Calculated properties

HSE run on Ti2MoS6, free-standing 2D crystal (remark: doubtful: this k-mesh is coarse for a metal) finished: work function = 5.92 eV
SCAN+rVV10 run on LaMgGa4 (space group P6/mmm) finished: ΔE_f = -0.55 eV atom⁻¹